First-principles data

crystal	space group	experiment	functional	formation energy [eV/atom]
Y₂AlSi₂ (yttrium aluminum silicide)	P4/mbm, tetragonal	-	r2SCAN	-0.8
FeON	I4/mmm, tetragonal	-	r2SCAN	-0.8
intermetallic Sc₄PtZn₃	P4/mmm, tetragonal	-	r2SCAN	-0.6
intermetallic Y₃AuAl₂	P4/mmm, tetragonal	-	r2SCAN	-0.6
Ca2Rh3Al9	C2/c	-	r2SCAN	-0.8
Tl₃PmBi₂S₆ (thallium promethium bismuth sulfide)	C2/m, monoclinic	-	r2SCAN+rVV10	-0.9
Rb2FeNpO6	Fm-3m	-	r2SCAN+U	-2.2
Ca₂MgRh₄Sb₃ (calcium magnesium rhodium antimonide)	P4̄m2, tetragonal	-	r2SCAN	-0.8
intermetallic Nb₅Pd₄Au	P4/mmm, tetragonal	-	r2SCAN	-0.3
RbCuTe	P-6m2	-	r2SCAN+rVV10	-0.7
Tl₃RuBr₆ (thallium ruthenium bromide)	P2₁/c, monoclinic	-	r2SCAN+rVV10	-0.7
Ti2MoPd	Fm-3m	-	r2SCAN	-0.4
Gd₂W₂O₉ (gadolinium tungsten oxide)	Cmcm, orthorhombic	Gd2W2O9 (P21/c): formation enthalpy = -3795 kJ/mol (298 K)	r2SCAN	-2.9
FeCo₆Ge₃ (iron cobalt germanide)	P2₁/m, monoclinic	-	r2SCAN	0.0
Y12Ru6In	Im-3	-	r2SCAN	-0.3
intermetallic Hf₆CuSn₂	P6̄2m, hexagonal	-	r2SCAN	-0.3
CsBiSnBr₆ (cesium bismuth tin bromide)	P312, trigonal	-	r2SCAN+rVV10	-1.1
intermetallic ScNi₄Pt	F4̄3m, cubic	-	r2SCAN	-0.4
KTlRuO₄ (potassium thallium ruthenium oxide)	P1̄, triclinic	-	r2SCAN+rVV10	-1.2
intermetallic La₃Rh₃Sn	Cmcm, orthorhombic	-	r2SCAN	-0.8
FrCm(SeO₄)₂	P3̄, trigonal	-	r2SCAN	-1.6
La₂NCl₂F	Ibam, orthorhombic	-	r2SCAN	-3.0
K₂SCl₄	I4/mmm, tetragonal	-	r2SCAN+rVV10	-1.4
Rh2AuSn4	R-3m	-	r2SCAN	-0.4